| compound | space group | theory | hyperbolic spectral bandwidth Δ(ħω) [eV] | average interband contribution to Im(ε) in the 800–2500 nm range |
|---|---|---|---|---|
| Th5AsS4 | Immm | DFT (r2SCAN) | 0.00 | 28 |
| NiAl8 | I4/mmm | DFT (r2SCAN) | 0.00 | 69 |
| Ca6Au5In | Cmmm | DFT (r2SCAN) | 0.00 | 27 |
| Sr2RuZn6 | P-3m1 | DFT (r2SCAN) | 0.00 | 45 |
| Ca3Rh7Ga2 | R-3m | DFT (r2SCAN) | 0.00 | 62 |
| La2FeZnN | P4/mmm | DFT (r2SCAN) | 0.00 | 38 |
| NbSeS | P-6m2 | r²SCAN+rVV10 | 0.00 | 4.2 |
| SrY2Ag2 | P4/mbm | DFT (r2SCAN) | 0.00 | 39 |
| Sr2CaPd4Zn3 | P-4m2 | DFT (r2SCAN) | 0.00 | 38 |
| Sc5Rh2 | C2/c | DFT (r2SCAN) | 0.00 | 34 |
| Rh2AgB | R-3m | DFT (r2SCAN) | 0.00 | 28 |
| ScCu3 | R-3m | DFT (r2SCAN) | 0.00 | 39 |
| YPtIn4 | Cmcm | DFT (r2SCAN) | 0.00 | 41 |
| TaNi6In | P4/mmm | DFT (r2SCAN) | 0.00 | 51 |
| LaZrCu10 | Pmmm | DFT (r2SCAN) | 0.00 | 44 |
| Pd7SnBi2As2 | I4/mmm | DFT (r2SCAN) | 0.04 | 47 |
| Ni5Al2Ge | I4/mmm | DFT (r2SCAN) | 0.00 | 47 |
| Sr2Rh5B2 | R-3m | DFT (r2SCAN) | 0.00 | 38 |
| Mg6CuAg5 | Cmmm | DFT (r2SCAN) | 0.00 | 13 |
| CaAuIn3 | I4mm | DFT (r2SCAN) | 0.00 | 23 |
| SrScIrO6 | P312 | DFT (r2SCAN) | 0.00 | 1.9 |
| Y2Al2Sn | Cmmm | DFT (r2SCAN) | 0.00 | 26 |
| BaZn3Al4 | P4/mmm | DFT (r2SCAN) | 0.00 | 29 |
| LaCuAu | P-6m2 | DFT (r2SCAN) | 0.00 | 43 |